Simulation summary

YScO2(O2) (space group Cm) was studied in r²SCAN, where its density equals 4.67 g/cm³, its energy above competing phases equals 77 meV/atom and its cohesive energy equals 6.39 eV/atom.